Simulation summary

| compound | symmetry | case | functional | remark | result |
|---|---|---|---|---|---|
| Al₃Ni₂ | P3̄m1 | suspended 0.74 nm diameter [101̄0]-oriented nanowire, 22 atoms/cell, cell formula Al₁₄Ni₈ | r²SCAN | partly reconstructed from the ideal cut; a lower structure may have been missed | mean change in bond length on relaxing from the ideal cut 7.3 %; largest distance between nuclei across the wire 6.2 Å |
| α-cristobalite SiO₂(101) slab terminated by 2.4 Me3SiO and 2.4 OH groups per nm² of surface | - | Si atom (in a molecule with no bond to the surface; bonded to 3 O and C) of intact adsorbed (3-aminopropyl)triethoxysilane, coverage 0.61 × 10¹⁴ cm⁻² | r2SCAN ΔSCF on r2SCAN+rVV10 geometries | not checked against measurements; one of several forms of this termination | core-level Si 2p3/2 binding-energy shift (relative to Si bonded to 3 O and C in gaseous APTES) -0.34 eV; initial-state part of the Si 2p3/2 shift (relative to Si bonded to 3 O and C in gaseous APTES) 0.29 eV; final-state (screening) part of the Si 2p3/2 shift (relative to Si bonded to 3 O and C in gaseous APTES) -0.63 eV |
| the reaction N2O* → N2* + O* on Ru(0001) precovered with 1.3 hfac per nm² | - | 1.59 nm² cell, hfac: hexafluoroacetylacetonate | r2SCAN+rVV10//rev-vdW-DF2 | the same calculation in rev-vdW-DF2 missed its lab check on clean surfaces' barriers | activation barrier from the adsorbed reactant 0.13 eV; reverse activation barrier from the separately adsorbed products 3.30 eV; energy of the transition state relative to the gas-phase reactant -1.29 eV |
| NTa | P6̄m2 | interstitial chlorine (Clᵢ) diffusion, in its equilibrium configuration Cl kicks out a host N atom and occupies its site | r2SCAN+rVV10 on rescaled r2SCAN geometries | not checked against measurements; the small cell strains the interstitial, raising its energy; the small cell strains the saddle, raising its energy; a lower path may have been missed; reaching this path from the most stable site may cost more | migration barrier for diffusion along [001] (without zero-point energy) 4.11 eV; migration barrier for diffusion along [001] (with zero-point energy from r2SCAN) 4.10 eV |
| amorphous gallium-zinc oxide (1:5 Ga:Zn) | - | O atom (neighbours Zn at 1.87 Å (which has 4 O), Zn at 1.89 Å (4 O), Zn at 1.90 Å (4 O)), sample 3, generated by quenching, no defect introduced, smeared by 1 eV, energy axis anchored to the peak position measured for ZnO | r2SCAN with a full core hole | such values missed their lab check; a learned potential made the glass | onset of the O K-edge absorption (where the cross-section reaches 0.25 Mb) 531.70 eV; centroid of the O K-edge absorption (over 528 to 548 eV) 538.71 eV; peak energy of the O K-edge absorption (1st of 3 peaks) 534.8 eV; peak energy of the O K-edge absorption (2nd of 3 peaks) 542.4 eV; peak energy of the O K-edge absorption (3rd of 3 peaks) 544.4 eV |
| amorphous gallium-zinc oxide (5:1 Ga:Zn) | - | O atom (neighbours Ga at 1.84 Å (which has 4 O), Ga at 1.92 Å (4 O), Ga at 1.93 Å (4 O); 2.0 Å from the defect) at an O vacancy holding one H (charge +1; as H on metal; the missing O was bonded to 3 Ga; nearest metals Ga at 1.9 Å, Ga at 2.0 Å, Ga at 2.3 Å, Ga at 3.4 Å and Ga at 3.4 Å) | r²SCAN | such values missed their lab check; a learned potential made the glass | quadrupole coupling C_Q of ¹⁷O 6.53 MHz; field-gradient asymmetry η 0.41 |
| amorphous indium-gallium oxide (1:1 In:Ga) | - | O atom (neighbours Ga at 1.82 Å (which has 4 O), Ga at 1.87 Å (4 O), In at 2.14 Å (5 O); 2.8 Å from the defect) at an O vacancy (charge +1; the missing O was bonded to 1 In and 2 Ga; nearest metals Ga at 1.6 Å, In at 2.1 Å, Ga at 2.8 Å, In at 3.4 Å and Ga at 3.5 Å) | r²SCAN | not checked against measurements; a learned potential made the glass | isotropic ¹⁷O hyperfine coupling -46.4 MHz; principal ¹⁷O hyperfine value (smallest in size) -39.3 MHz; principal ¹⁷O hyperfine value (middle in size) -39.5 MHz; principal ¹⁷O hyperfine value (largest in size) -60.5 MHz |
| gas-phase reaction HfCl3(OSiH3) → HfCl2(OSiH3) + Cl | - | - | a collision-limit estimate on CCSD(T)//PBE0-D3(BJ) | not checked against measurements | log10 of an upper bound on the high-pressure rate constant in s⁻¹ (200 °C) -38.5; log10 of an upper bound on the high-pressure rate constant in s⁻¹ (300 °C) -28.8; log10 of an upper bound on the high-pressure rate constant in s⁻¹ (400 °C) -21.9 |
| β-Si₃N₄(101̄0) (4.5 NH₂ nm⁻², 4.5 NH nm⁻²) covered with 4.5 nm⁻² of adsorbed HF | - | removal of one surface atom as NH3(g), lateral cell area of 1.32 nm² | HSE06//r2SCAN+rVV10 | not checked against measurements; an upper bound | removal energy (at the easiest site found, with any ligands taken from the surface) 0.32 eV |
| p(2×2)-reconstructed Si(100) (initially bare, buckled dimers) after an uptake of 13.5 F atoms nm⁻² | - | one impact of a neutral 25 eV Xe atom, normal incidence at 0 K, aimed 0.1 Å off the highest Si, the path missing an F 0.8 Å above the top by 1.30 Å and a second F 0.6 Å above the top by 1.50 Å | RPBE on r2SCAN geometries | not checked against measurements; the slab is thin for this impact; one trajectory, not a mean | lasting energy change (of the relaxed slab and whatever left it, at rest, over the untouched slab and the free projectile) 5.41 eV |
| bare hexagonal La₂O₃(0001) | - | ordered monolayer of the sulfonic acid C4H10O3S (R-SO3H → RSO3* + H*, R = butyl, H* on a surface anion), molecular coverage 4.99 nm⁻², 2 per periodic cell | rev-vdW-DF2 | this kind of calculation missed its lab check; includes a rearrangement of the surface | monolayer thickness (from the uncoated surface's top atom to the molecules', not counting H) 7.6 Å |
| one additional N atom incorporated in an amorphous Ti₃₅Si₂₂N₄₃ matrix | - | mean across supercells, quantum tunneling not included | RPBE + harmonic transition-state theory on rescaled r2SCAN geometries and vibrations | not checked against measurements; a most stable site has a host atom moved to another place, and a lower one may have been missed; exchange with the host's own atoms wasn't searched, and may be easier; for H in metallic glasses such barriers are mostly above the measured ones; a learned potential made the glass; may be off by several orders of magnitude | log10 of the diffusivity in m²/s (25 °C) -44.3; log10 of the diffusivity in m²/s (100 °C) -36.7; log10 of the diffusivity in m²/s (400 °C) -23.2 |